Pd13Au3 (Amm2) / DFT-r2SCAN / electronic density of states N(EF) with SO coupling 1.41 per eV per atom
La2RuAuIn (P21/m) / DFT-r2SCAN / electronic density of states N(EF) with SO coupling 0.55 per eV per atom
Ag3SiI2F6 (C2/m) / DFT-r2SCAN / electronic density of states N(EF) with SO coupling 0.39 per eV per atom
Pt3Ga2 (P6_3/mmc) / DFT-r2SCAN / electronic density of states N(EF) with SO coupling 0.15 per eV per atom
Cs2HgI (Cmcm) / r2SCAN+rVV10 / electronic density of states N(EF) with SO coupling 0.43 per eV per atom
TiPt2 (Cmcm) / DFT-r2SCAN / electronic density of states N(EF) with SO coupling 0.85 per eV per atom / cohesive energy including spin-orbit coupling 5.89 eV atom⁻¹
ordered AuTe1.5Se0.5 (P-1) / r2SCAN+rVV10 / electronic density of states N(EF) with SO coupling 0.45 per eV per atom
SrPtGa6 (P4/mmm) / DFT-r2SCAN / electronic density of states N(EF) with SO coupling 0.26 per eV per atom
AlSb2O6 (P321) / DFT-r2SCAN / electronic density of states N(EF) with SO coupling 0.17 per eV per atom
FePt2Cu (Pmmm) / DFT-r2SCAN / electronic density of states N(EF) with SO coupling 0.49 per eV per atom / cohesive energy including spin-orbit coupling 4.99 eV atom⁻¹
Nb2OsB2 (P4/mnc) / DFT-r2SCAN / electronic density of states N(EF) with SO coupling 0.45 per eV per atom / cohesive energy including spin-orbit coupling 7.25 eV atom⁻¹
Zr6TiSb2 (P-62m) / DFT-r2SCAN / electronic density of states N(EF) with SO coupling 0.51 per eV per atom
Zr3NiPt2Zn2Al (Amm2) / DFT-r2SCAN / electronic density of states N(EF) with SO coupling 0.58 per eV per atom / cohesive energy including spin-orbit coupling 5.07 eV atom⁻¹
IrPd5Zn6 (Cmmm) / DFT-r2SCAN / electronic density of states N(EF) with SO coupling 0.28 per eV per atom
Y2PtSe (Cmcm) / DFT-r2SCAN / electronic density of states N(EF) with SO coupling 0.62 per eV per atom
HfTi2InC (P4/mmm) / DFT-r2SCAN / electronic density of states N(EF) with SO coupling 0.52 per eV per atom